Computed values

formula, symmetry, system, functional, remark, result
O interstitial at SiO₂/polar GaN interfaces, -, "GaN side of interface 1 ((0001) Ga face, adjoining SiO₂), distance 0.1 Å, bonded neighbors 2 Si for charge 0 and 2 Ga for charge -2", r2SCAN, one site in one model; the same calculation in HSE06 missed its lab check, thermodynamic charge-state transition energy (-1/-2) from the valence band top of GaN 1.61 eV
hexagonal lanthanum oxide, -, "Zr_La center, charge -1, atom: Zr with 5 O at 2.07 to 2.24 Å, part of the defect", PBEsol ΔSCF on r2SCAN geometries, "such values missed their lab check, which had only other elements", Zr 3d XPS chemical shift vs. Zr on the La site (q = +1) -1.54 eV
AlN (aluminum nitride), -, "V_N–Hf_Al pair, charge -2, atom: Hf with 4 N at 2.13 to 2.94 Å and 3 Al at 2.70 to 2.76 Å, part of the defect", r2SCAN, the vacancy's electrons may be shared out unevenly, QTAIM atomic charge of Hf in the ground state 1.17 e
(0001) face of bare cobalt, -, "ordered monolayer of the sulfonic acid C6H6O3S (R-SO3H → RSO3* + ½ H2, R = phenyl), packing density 3.17 molecules/nm², 1 per supercell", BEEF-vdW on rev-vdW-DF2 geometries, not checked against measurements, "per-molecule reaction energy ΔEr (from the uncoated surface and gaseous reactant, ΔEr < 0 favorable) -1.07 eV; work function of the surface without the monolayer 5.13 eV"
OH-terminated monoclinic ZrO₂(1̄11) (4.5 bridging OH nm⁻²), -, "band of the Zr-O stretch of O bonded to Mo and three Zr (mixed with the Mo-O stretch of O bonded to Mo and three Zr; Zr-O stretch of O bonded to Mo and Zr; one mode per cell) at the reacting site after the step O-H* + MoO2Cl2 → O-MoO2Cl* + HCl, cell covering 1.3 square nanometres", rev-vdW-DF2, the product may have lower forms, average length of the stretching bonds 2.206 angstrom
(111) face of bare iridium, -, "ordered monolayer of C6H6O (R-OH → RO* + ½ H2, R = phenyl), packing density 5.24 molecules/nm², 2 per supercell", rev-vdW-DF2, not checked against measurements, work function of the surface without the monolayer 5.78 eV
tetragonal NbAl₃ (niobium trialuminide), I4/mmm, Sb_Nb center, r2SCAN, not checked against measurements, dissolution energy of Sb with elemental bulk Sb and Nb as reference states 5.61 eV
vitreous HfAl₂O₅, -, one Ne atom, PBE0-D3(BJ) on r2SCAN+rVV10 geometries, "not checked against measurements; a learned potential made the glass; in some cells the top is approximate, as no saddle converged, or what the saddle joins is unconfirmed, or the barrier is only a lower bound for its path", "median activation energy of permeability for 5 model cells (peak of the lowest-barrier path across the glass, gas-phase reference) 3.07 eV; median diffusion barrier over 5 cells (highest point on the lowest-barrier path through the glass, relative to the lowest-energy site) 2.42 eV"
vitreous MgSiO₃, -, "reaction Mg-O + H2 → Mg-H + H-O of one molecule with one Mg-O bond, one typical site: 1.99 Å bond, attacked Mg with 5 O neighbors, leaving O with 1 Si and 2 Mg neighbors, angles to the bond 121° and 145°", PBE0-D3(BJ) on r2SCAN+rVV10 geometries, not checked against measurements; a learned potential made the glass; the search is unsure in glasses with a metal, reactant complex energy with respect to the isolated molecule and the empty glass 0.15 eV
the reaction Ni(CH2CHCH2)(Cp)* + H* → Ni(Cp)* + CH3CHCH2* on Al-terminated Ni2Al3(10-11), -, -, optB88-vdW//rev-vdW-DF2, this method puts whole depositions too far uphill, "energy change of the surface reaction, each species adsorbed on its own -3.40 eV"
WSe₂ (tungsten diselenide), -, "recoiling W atom, 2H phase, Se coordination 6, 150 atoms, 0 K, r2SCAN+rVV10 a and c, Miller-Bravais recoil direction [-0.32 1 -0.68 -0.47], 16° from the nearest bond, impact parameter 0.7 Å relative to the Se atom 2.4 Å ahead, one trajectory, recoil energy 39.1 eV", r2SCAN molecular dynamics, an atom ends near the limit at which its site counts as vacant, final number of selenium vacancies (V_Se) 1; final number of tungsten vacancies (V_W) 0.00
2H polytype of MoSe₂ (P63/mmc) with oxygen replacing 6.25% of the selenium (2.0×10²¹ dopant atoms per cm³), -, "layered bulk, periodic dopants (q = 0), undoped r2SCAN+rVV10 cell, w/o SOC", TASK on r2SCAN+rVV10 geometries, not checked against measurements, host-band free-carrier density normalised to the dopant density 0.00
gas-phase proton-transfer reaction RhH₂F₄ + H₂ → RhH₃F₃ + HF, -, -, ωB97X-D3(BJ), "a species has a lower, rearranged form", length of the newly formed Rh–H bond in the first product 1.56 angstrom; BO_Mayer(Rh–H) of the new bond in product 1 0.78; Hirshfeld charge of Rh in the first product 0.69 e
a-InGaZnO (In:Ga:Zn = 1:2:1), -, "Ga atom (bonded to 4 O at 1.83 to 1.96 Å), no defects, quench #8", r2SCAN, such values missed their lab check; a learned potential made the glass, C_Q(⁷¹Ga) -15.3 MHz; quadrupolar asymmetry parameter ηQ 0.23
diffusion of phosphorus along the Σ3 (112)[11̄0] symmetrical tilt grain boundary in body-centered cubic molybdenum, -, -, RPBE, the same calculation in r2SCAN missed its lab check, segregation energy relative to the most stable site in bulk Mo (negative = favourable) -0.43 eV
alpha-quartz SiO2, P3221, "Mg on Si's site next to S on O's site, in its lowest form at each charge", HSE06, not checked against measurements, "lowest principal elastic dipole moment at charge 0 (positive sign: defect expands the lattice) -9.7 eV; second-largest principal component of the elastic dipole tensor for charge state 0 (positive if the defect expands the lattice) 2.8 eV; elastic dipole tensor, max. principal value (q = 0, > 0 for expansion) 12.5 eV"